{"compound": "NaYbP2S6", "space_group": "P-1, no. 2", "method": "r2SCAN meta-GGA", "mean imaginary part of the interband dielectric function from 800 to 2500 nm": 1.7}
{"compound": "TaNiAs2", "space_group": "Pnma", "method": "r2SCAN meta-GGA", "mean imaginary part of the interband dielectric function from 800 to 2500 nm": 37}
{"compound": "ZrZn2Ga intermetallic", "space_group": "P4/mmm, no. 123", "method": "r2SCAN meta-GGA", "mean imaginary part of the interband dielectric function from 800 to 2500 nm": 19}
{"compound": "CaTiIr2Al intermetallic", "space_group": "I-4m2, no. 119", "method": "r2SCAN meta-GGA", "mean imaginary part of the interband dielectric function from 800 to 2500 nm": 28}
{"compound": "FePdAl2", "space_group": "P4/mmm", "method": "r2SCAN meta-GGA", "mean imaginary part of the interband dielectric function from 800 to 2500 nm": 21}
{"compound": "palladium platinum phosphide (Pd2Pt5P2)", "space_group": "P-1, no. 2", "method": "r2SCAN meta-GGA", "mean imaginary part of the interband dielectric function from 800 to 2500 nm": 42}
{"compound": "SrCo2Ga2B", "space_group": "P4/mmm", "method": "r2SCAN meta-GGA", "mean imaginary part of the interband dielectric function from 800 to 2500 nm": 24}
{"compound": "LaNbSn intermetallic", "space_group": "P4/nmm, no. 129", "method": "r2SCAN meta-GGA", "mean imaginary part of the interband dielectric function from 800 to 2500 nm": 18}
{"compound": "RuAl5 intermetallic", "space_group": "P-62m, no. 189", "method": "r2SCAN meta-GGA", "mean imaginary part of the interband dielectric function from 800 to 2500 nm": 15}
{"compound": "scandium indium aluminum nitride (Sc4InAlN2)", "space_group": "P-6m2, no. 187", "method": "r2SCAN meta-GGA", "mean imaginary part of the interband dielectric function from 800 to 2500 nm": 19}
{"compound": "PdCu2Au6", "space_group": "C2/m", "method": "r2SCAN meta-GGA", "mean imaginary part of the interband dielectric function from 800 to 2500 nm": 18}
{"compound": "Pt5GeAs", "space_group": "P4/mmm, no. 123", "method": "r2SCAN meta-GGA", "mean imaginary part of the interband dielectric function from 800 to 2500 nm": 26}
{"compound": "Sr2AuAl6Si4", "space_group": "R-3m", "method": "r2SCAN meta-GGA", "mean imaginary part of the interband dielectric function from 800 to 2500 nm": 9.6}
{"compound": "NiAs-type TiSb", "method": "r2SCAN meta-GGA", "mean imaginary part of the interband dielectric function from 800 to 2500 nm": 22}
{"compound": "Ag6ZnIn2 intermetallic", "space_group": "P4_2/mnm, no. 136", "method": "r2SCAN meta-GGA", "mean imaginary part of the interband dielectric function from 800 to 2500 nm": 22}
{"compound": "LaRhZn intermetallic", "space_group": "Pnma, no. 62", "method": "r2SCAN meta-GGA", "mean imaginary part of the interband dielectric function from 800 to 2500 nm": 38}